Computed values

Formula & Case & Functional & Remark & O-O distance in the transition state (breaking bond) [Å] & Magnitude of the transition state's imaginary frequency (rigid slab) [cm-1] & Net Bader charge on the adsorbate in the transition state [e] & Zero-point correction to the forward barrier [eV] \\
\hline
reaction O2* → 2 O* on Si-terminated Mo3Si(110) precovered with 17.0 O per nm² & slab area 1.35 × 10⁻¹⁴ cm² per cell & rev-vdW-DF2 & the layer has a lower arrangement that the search missed; the surface itself rearranges; counts from the reactant's rearranged layer; the search may have missed a lower arrangement of the layer; may include a further rebuilding of the surface & 1.97 & 349 & -1.87 & -0.03 \\